First-principles data

| crystal | space group | case | functional | volume per atom [Å3/atom] |
|---|---|---|---|---|
| Nb6GaBi | Pm-3 | - | GGA-PBEsol | 17.8 |
| MgScAl6 | P4/mmm | -0.5% biaxial strain in the (001) plane | revTPSS | 17.1 |
| RhIn3 | P4_2/mnm | at 2 GPa | r²SCAN | 21.8 |
| Mg3NiAu2 | P4/mmm | - | PET-OMat-S (machine-learned potential) | 16.7 |
| Y2Mn3CoSn4 | P-4m2 | - | r²SCAN | 21.7 |
| Pb4H6Cl10Si4 | P-1 | -2.4% uniaxial strain along [100] | HSE06+D3(BJ) | 24.4 |
| Ga3AlSbAs3 | P3m1 | - | BLYP | 27.0 |
| InB6Sb7 | R3 | - | r²SCAN | 20.0 |